Simulation summary

Task: estimate the WC result for CdCuAl₄O₈ (F4̄3m) (remark: doubtful).
Answer: density of states within about 0.4 eV of the Fermi level 0.244 states/eV per atom and spin polarisation near the Fermi level -77.02 %